1. monoclinic VS3O9 (Cc): r2SCAN+U vibrational free energy (50 K) 91 meV/atom, vibrational free energy (100 K) 89 meV/atom, vibrational free energy (200 K) 78 meV/atom, vibrational free energy (298 K) 61 meV/atom, vibrational free energy (600 K) -22 meV/atom, vibrational free energy (1000 K) -184 meV/atom
2. hexagonal calcium zinc germanide CaZnGe (P-6m2): r2SCAN plasma energy 2.2 eV, root mean square Fermi speed 0.36 ×10⁶ m/s, states of both spins at Fermi level 0.32 per eV per atom, electron phonon coupling lambda 0.50, transport electron phonon coupling 0.57, phonon energy below which half of the transport coupling lies 10 meV